* cubic LaRhTe in F-43m: DFT-r2SCAN (remark: without LO-TO splitting) highest zone-center phonon 152 cm-1
* monoclinic ZrSeTe in C2/m, +1.6% uniaxial strain along [100], other dimensions held: vdW-DF-cx density of states within about 0.2 eV of the Fermi level 0.141 states/eV per atom
* tetragonal V<sub>2</sub>Sn in I4/mmm, +2% biaxial strain in the (100) plane, other dimensions held: PBEsol+DMFT largest lasting moment of a d shell in the paramagnet 0.247 μB, largest instantaneous moment of a d shell 1.948 μB, mass enhancement of the quasiparticles 1.375
* rhombohedral MgGeN<sub>2</sub> in R-3m, +3% biaxial strain in the (10-10) plane: HSE06+BSE refractive index at 589 nm with excitons 2.588
* tetragonal SrCu<sub>2</sub>Te<sub>2</sub> in I4/mmm, +2.4% uniaxial strain along [100]: DFT-PBEsol energy relative to the unstrained cell 3.610 meV/atom, uniaxial stress, positive in tension 2.093 GPa
* tetragonal SrTi<sub>2</sub>Ir<sub>3</sub> in P4/mmm: HISS theoretical band gap 0.0 eV
* SrAgO2 in P4/mmm: DFT-PBEsol resistivity times mean free path, ρλ (mean over directions) 21.18 10⁻¹⁶ Ω m², resistivity times mean free path, ρλ (in the basal plane) 14.28 10⁻¹⁶ Ω m², resistivity times mean free path, ρλ (along c) 651.7 10⁻¹⁶ Ω m², Poisson's ratio (Hill average) 0.287, longitudinal speed of sound in a polycrystal 5.208 km/s, transverse speed of sound in a polycrystal 2.848 km/s
* TaW4 in R-3m, +2% biaxial strain in the (11-20) plane: DFT-HSE06 density of states within about 0.2 eV of the Fermi level 0.316 states/eV per atom, energy relative to the unstrained cell 18.32 meV/atom, mean in-plane stress, positive in tension 9.050 GPa